First-principles data

We ran r2SCAN+rVV10 on a rutile-type TiO2–GeO2 superlattice with (100) interfaces (2:1 cation layers per repeat, no external stress) (remark: not checked against measurements) and found that its total energy minus that of 0.667 rutile TiO2 and 0.333 rutile GeO2 combined is 9.1 meV per formula unit.